First-principles data

At the optB88-vdW//r²SCAN+rVV10 level, the reaction HfI4 → HfI3* + I* at a full inhibitor layer of butanal (bound by butanal → C4H7O* + ½ H2; 3.8 per nm²) on bare Ru(0001) (1.57 nm² cell) (remark: not checked against measurements; the inhibitors move aside, over an unknown barrier) shows a reaction energy from the separated reactants to the adsorbed products of -2.41 eV.